Simulation summary

Compound	Space group	Case	Theory	Remark	Result	observed
(Ca, Hf) co-substituted perovskite BaTiO₃ (4 Ca on Ba sites and 4 Hf on Ti sites per 8 formula units)	-	one quasi-random cell, stress-free, space group P1	PBEsol	not checked against measurements	highest long-wavelength optical phonon frequency (40-atom cell, no longitudinal-transverse splitting) 823 cm-1	-
near-interfacial O_i defect in an a-Al₂O₃/a-SiO₂ stack	-	5.6 Å into the amorphous SiO2 from interface 1, bonded to 1 O + 1 Si at charge +1, bonded to 2 Si at charge -2	HSE06	one site in one model; a metastable level; not converged with the cell's size; this method missed its lab check; includes rebonding	vertical charge transition level above the VBM of amorphous Al₂O₃ (charge -1 → 0) 0.47 eV; reorganisation energy released in charge state 0 after vertical charge transition from -1 3.32 eV; ΔQ (0/-1) 6.2 amu^½ Å	-
O vacancy in amorphous In–Mg–O with a cation ratio In:Mg of 5:1	-	mean over sites	DD-PBE0 + transition-state theory with r2SCAN prefactors	a learned potential made the glass; not checked against measurements	log₁₀ Γ_v (Γ_v in s⁻¹), minimum-barrier vacancy hop, charge +2, T = 100 °C 4.7; log₁₀ Γ_v (Γ_v in s⁻¹), minimum-barrier vacancy hop, charge +2, T = 250 °C 7.1; log₁₀ Γ_v (Γ_v in s⁻¹), minimum-barrier vacancy hop, charge +2, T = 400 °C 8.4	-
Sn₄AuNi₂	R3̄m, #166	-	PBEsol	not checked against measurements	ballistic-limit conductance per cross-sectional area, current crossing the (0001) plane 0.465 ×10¹⁵ S/m²; ballistic-limit conductance per cross-sectional area, current crossing the (101̄0) plane 0.703 ×10¹⁵ S/m²; ballistic-limit conductance per cross-sectional area, current crossing the (112̄0) plane 0.681 ×10¹⁵ S/m²; ballistic-limit conductance per cross-sectional area, current crossing the (101̄1) plane 0.702 ×10¹⁵ S/m²; ballistic conductance per area, mean over all planes 0.611 ×10¹⁵ S/m²	-
Co	P63/mmc	(20-21) surface, unreconstructed, terrace ending in a close pair of planes, vicinal to (10-10), second lowest-energy edge termination in PBEsol, whose least coordinated atom is Co with 6 neighbours	LDA on rescaled PBEsol geometries	not checked against measurements	E_vac − E_F 4.76 eV	Co (phase not stated): work function = 5 eV (clean surface in vacuum)
pristine (010) facet of β-phase Ga₂O₃	-	surface Ga atom (bonded to 3 O, and to O of the adsorbate; level with the adsorbate-free surface's top heavy atom; one of 2 alike) beside reacted H2O2 (split into O2 (on Ga) and 2 × H (on O)), coverage 0.73 per nm²	PBEsol ΔSCF on r2SCAN+rVV10 geometries	its lab check passed, but had no case like this; the surface is metastable, as it has a lower form; its calibration, in a metal, may not carry over; other products may be lower	BE(Ga 2p3/2) relative to E_vac of the surface prior to adsorption (single-line experimental calibration) 1123.21 eV	-
Cu	Fm-3m	ordered alloy with Si on 1 of 16 Cu sites, neutral Cu15Si cell of symmetry Im-3m, in tension along [110], other stresses relaxed	PBEsol	-	σ_true (tension, ε = 8.1%) 5.08 GPa; σ_true (tension, ε = 8.8%) 4.92 GPa; σ_true (tension, ε = 10%) 4.42 GPa	-
dimerized Si(100) slab (2×1 reconstruction, one terminal H per dimer atom)	-	band of the antisymmetric Hf-O stretch of O bonded to C and Hf (mixed with the O-C stretch of CH3 bonded to O; one mode per cell) at the reacting site after the step Si-H* + Hf(OMe)4 → Si-Hf(OMe)3* + MeOH, 1.2 nm² cell	PBEsol	the product may have lower forms	⟨d⟩ of the stretching bonds 1.902 angstrom	-
zinc-blende aluminum monophosphide	-	Au on the Al site, with the pure elements as reservoirs	r2SCAN with HSE06 band edges	not checked against measurements	formation energy with the Fermi level at midgap 3.20 eV; ground-state defect charge for E_F − E_V = E_g/2 -1 e	-
perovskite SrTiO₃ supercell of 8 formula units with 1 Sr replaced by Bi and another 1 by Na	-	lowest arrangement found, stress-free, space group P1, pseudocubic axes a ≤ b ≤ c	PBEsol	not checked against measurements; functionals give different space groups; omits the quantum motion that keeps real SrTiO3 non-polar; includes local shifts around the defects	site-averaged Ti polar displacement δ_a 0.063 angstrom; mean Ti polar displacement ⟨u_b⟩ 0.061 angstrom; polar displacement parallel to c averaged over titanium sites 0.116 angstrom	-
aluminium	Fm3̄m, #225	random distribution of Cu on the Al sublattice, 5.8 per 100 lattice sites, atoms at rest, averaged over directions	r2SCAN + Kubo-Greenwood on PBEsol geometries	-	residual (zero-temperature) resistivity 3.6 μΩ cm; specific residual resistivity of the defects ρ_0/c 0.62 μΩ cm per % of sites	-
monoclinic ZrO2	P21/c	C on O's site, on the O site with 3 Zr neighbours at a mean 2.09 Å, net spin 0 μB at charge +4 and 1 μB at charge +3	HISS + one-dimensional multiphonon theory with HSE06 coupling	it has rearranged away from the named sites; from an extrapolated curve; other routes probably dominate; such values missed their lab check badly, and real capture can be far faster	direct NMP electron capture cross section, 300 K, charge state +4 1.4e-18 cm²	-